Calculated properties

| formula | space group | system | theory | remark | result |
|---|---|---|---|---|---|
| ordered AlSb₀.₅As₀.₅ | P4̄m2, No. 115 | lead-on-aluminum substitution (Pb_Al), chemically ordered alloy | HSE06 | this method missed its lab check | max. stable charge state q 1 e; minimum stable charge q_min 0.00 e |
| ordered In₀.₂₅Al₀.₇₅P | P4̄3m, No. 215 | lithium-on-aluminum substitution (Li_Al), chemically ordered alloy | r²SCAN with HSE06 band edges | a further charge may be stable | max. stable charge state q 4 e; minimum stable charge q_min -2 e |
| alpha-Ga2O3 | R-3c | Na on Ga's site | HSE06 | a further charge may be stable | max. stable charge state q 2 e |
| GaAl3P4 | P-43m | Ni on Al's site, an ordered alloy | HSE06 | this method missed its lab check | max. stable charge state q 0.00 e |
| luzonite-type Ga₀.₇₅Al₀.₂₅As | - | zinc interstitial defect (Znᵢ), chemically ordered alloy | DD-RSH-CAM | a further charge may be stable; a lower state may be missing; this method missed its lab check | max. stable charge state q 2 e |
| tetragonal PbTiO3 | P4mm | Pt on Pb's site | DD-RSH-CAM | a further charge may be stable; a charge may not be stable | max. stable charge state q 4 e |
| Zn4SeS3 | P-43m | Au on Zn's site, an ordered alloy | HSE06 | - | max. stable charge state q 1 e; minimum stable charge q_min -1 e |
| hafnium silicate | I4₁/amd, No. 141 | tungsten-on-silicon substitution (W_Si) | r²SCAN with HSE06 band edges | a further charge may be stable | max. stable charge state q 2 e; minimum stable charge q_min -4 e |
| hafnia | Pca2₁, No. 29 | copper-on-hafnium substitution (Cu_Hf) | DD-RSH-CAM | a further charge may be stable; this method missed its lab check | max. stable charge state q 1 e |
| ordered Mg₀.₁₂₅Zn₀.₈₇₅Se | F4̄3m, No. 216 | tin-on-magnesium substitution (Sn_Mg), chemically ordered alloy | r²SCAN with HSE06 band edges | a further charge may be stable | max. stable charge state q 2 e; minimum stable charge q_min 0.00 e |
| ordered AlSb₀.₇₅As₀.₂₅ | P4̄3m, No. 215 | niobium-on-aluminum substitution (Nb_Al), chemically ordered alloy | HSE06 | - | max. stable charge state q 1 e |
| B-tantala | - | lanthanum-on-tantalum substitution (La_Ta) | HSE06 | a further charge may be stable | max. stable charge state q 2 e |
| B-Nb2O5 | C2/c | interstitial Ag | DD-RSH-CAM | a further charge may be stable; a lower state may be missing; this method missed its lab check | max. stable charge state q 5 e; minimum stable charge q_min 0.00 e |
| ordered Mg₀.₇₅Cd₀.₂₅Te | P4̄3m, No. 215 | iron-on-magnesium substitution (Fe_Mg), chemically ordered alloy | r²SCAN+rVV10 with HSE06 band edges | this method missed its lab check | max. stable charge state q 1 e; minimum stable charge q_min -1 e |
| Al7BN8 | Cm | Ir on B's site, an ordered alloy | HSE06 | - | max. stable charge state q 2 e |
| CuAu-ordered GaAlAs2 | P-4m2 | vanadium (V, which isn't a vacancy) on Ga's site, an ordered alloy | HSE06 | this method missed its lab check | max. stable charge state q 0.00 e; minimum stable charge q_min -1 e |